- Ga₆AlP₆Sb (No. 160): PET-MAD-S 1.6 (machine-learned potential) (remark: without LO-TO splitting) highest phonon wavenumber at q = 0 (without LO–TO splitting) 454 1/cm
- CsNa₂Bi (No. 225): PET-OMat-S (machine-learned potential) (remark: without LO-TO splitting) highest phonon wavenumber at q = 0 (without LO–TO splitting) 117 1/cm